Calculated properties

Compound  Symmetry  Case  Method  Remark  Result
Au3AgIn  P3m1  neutral Au vacancy (next to 2 Ag, 6 Au and 3 In), 30-atom cell  r2SCAN+rVV10  doubtful  average DOS within approximately ±0.4 eV of the Fermi level 0.364 states/eV per atom
TaSi4C5  P3m1, No. 156  neutral vacancy on the C sublattice (V_C) (site 1 of 5), 40-atom cell  r²SCAN  -  average DOS within approximately ±0.4 eV of the Fermi level 0.153 states/eV per atom
CoNiAl2  Imm2  neutral Co vacancy (site 1 of 3), 24-atom cell  LAK  -  average DOS within approximately ±0.4 eV of the Fermi level 0.350 states/eV per atom; spin polarization around the Fermi energy 1.38 %; total magnetic moment per cell 4.885 μB; max. atomic spin moment ms 1.243 μB
NbZrHfN3  Fmm2, No. 42  -  LDA  -  average DOS within approximately ±0.4 eV of the Fermi level 0.382 states/eV per atom
Al2CuNi  Cm, No. 8  -  optB86b-vdW  -  average DOS within approximately ±0.4 eV of the Fermi level 0.261 states/eV per atom
Sn3Sc  P63/mmc, No. 194  neutral Sc antisite on the Sn site (Sc_Sn), 24-atom cell  r²SCAN  -  average DOS within approximately ±0.4 eV of the Fermi level 0.542 states/eV per atom
palladium silicide  P31m, No. 157  substitutional Ag on the Pd site (Ag_Pd) (4-fold site), 1 in 18  GGA-PBE  -  average DOS within approximately ±0.4 eV of the Fermi level 0.166 states/eV per atom
NbTiSi2  Immm, No. 71  under +0.5% of biaxial strain in the (001) plane (on the ordered crystal's own axes)  PBEsol+SOC  -  average DOS within approximately ±0.4 eV of the Fermi level 0.517 states/eV per atom
A15 AlMo3  -  -  RPBE  -  average DOS within approximately ±0.4 eV of the Fermi level 0.450 states/eV per atom
Nb2TaTiN4  P3m1, No. 156  -  GGA-PBEsol  -  average DOS within approximately ±0.4 eV of the Fermi level 0.299 states/eV per atom
GaAl  R-3m  -  MS2  -  average DOS within approximately ±0.4 eV of the Fermi level 0.384 states/eV per atom
CrGe2S3  Immm, No. 71  -  SCAN  -  average DOS within approximately ±0.4 eV of the Fermi level 0.254 states/eV per atom; spin polarization around the Fermi energy 98.27 %; max. atomic spin moment ms 3.762 μB
LaRu2Al2B  P4/mmm  C substituting for B, 25% C  LDA  -  average DOS within approximately ±0.4 eV of the Fermi level 0.396 states/eV per atom
silver tin diselenide  R-3m, No. 166  neutral interstitial B atom (B_i), 28-atom cell  WC  -  average DOS within approximately ±0.4 eV of the Fermi level 0.257 states/eV per atom
RhRu5  Pmm2, No. 25  substitutional Pt on the Ru site (Pt_Ru) (site 4 of 7), 10% Pt  GGA-PBE  -  average DOS within approximately ±0.4 eV of the Fermi level 1.014 states/eV per atom
orthorhombic Al6Mn  -  -  SCAN  -  average DOS within approximately ±0.4 eV of the Fermi level 0.299 states/eV per atom